Simulation summary

## monoclinic Nb2O5 (niobium pentoxide) [#10]
revPBE results
remark: doubtful: it includes the strain energy of another functional's geometry
formation energy: -2.5 eV/atom
measured: formation enthalpy = -454 kcal/mol (high-temperature form, 298 K)

## orthorhombic HfVS4 [#65]
DFT-PBEsol results
formation energy: -1.1 eV/atom

## ideal beta-cristobalite germanium dioxide
DFT-PBE results
formation energy: -1.5 eV/atom
measured: GeO2 (phase not stated): formation enthalpy = -539.2 kJ/mol

## tetragonal TaSbO5 [#107]
WC results
formation energy: -1.8 eV/atom

## orthorhombic CrVO4 (chromium vanadate) [#65], relaxed from P2/m
rSCAN results
remark: doubtful: it includes the strain energy of another functional's geometry
formation energy: -2.4 eV/atom

## hexagonal InCoO3 [#194]
DFT-PBEsol results
remark: doubtful: it includes the strain energy of another functional's geometry
formation energy: -1.2 eV/atom

## orthorhombic ZrGeO4 (zirconium germanate) [#47]
DFT-PBE results
formation energy: -2.4 eV/atom

## K2Li2Ta3NbO12 [R3]
SevenNet-0 (machine-learned potential) results
formation energy: -2.6 eV/atom

## In4PAs2Sb [Amm2]
DFT-r2SCAN results
remark: doubtful: it includes the strain energy of another functional's geometry
formation energy: -0.3 eV/atom

## orthorhombic Mn3Co2PtGe6 [#65]
DFT-r2SCAN results
remark: doubtful: it includes the strain energy of another functional's geometry
formation energy: -0.1 eV/atom

## orthorhombic Nb2Si2CGe3 [#38]
PET-OMat-S (machine-learned potential) results
formation energy: 0.5 eV/atom

## orthorhombic Au3Sb [#25]
PET-OMat-S (machine-learned potential) results
formation energy: 0.0 eV/atom

## orthorhombic Cd3HgSTe3 [#44]
revPBE+D3 results
formation energy: -0.3 eV/atom

## trigonal Ag2PbAsI [#156]
PBE+D3 results
formation energy: -0.2 eV/atom

## rock-salt LaN [Fm-3m]
DFT-r2SCAN results
formation energy: -1.6 eV/atom
measured: formation enthalpy = -301.7 kJ/mol (298 K)

## In2Ga3P5 [R3m]
AM05 results
remark: doubtful: it includes the strain energy of another functional's geometry
formation energy: -0.3 eV/atom

## orthorhombic AuCuAl4 [#66]
MACE-MPA-0 (machine-learned potential) results
formation energy: -0.2 eV/atom

## tetragonal Fe3CoTe4 [#115]
rev-vdW-DF2 results
formation energy: 0.0 eV/atom

## CuAsCl4 [C2/m]
r2SCAN+D3(BJ)-ATM results
formation energy: -0.6 eV/atom

## monoclinic LiCoF4 [#14]
PBE+U results
formation energy: -2.6 eV/atom

## Pt2PdNiSi4 [Pm]
BLYP results
formation energy: -0.4 eV/atom

## hexagonal InTaSe4 [#187]
DFT-r2SCAN results
remark: doubtful: it includes the strain energy of another functional's geometry
formation energy: -0.5 eV/atom

## orthorhombic GeHf2O6 [#21]
DFT-PBE results
formation energy: -2.7 eV/atom

## cubic EuSi2 (europium disilicide) [#213]
rSCAN results
remark: doubtful: it includes the strain energy of another functional's geometry
formation energy: -0.5 eV/atom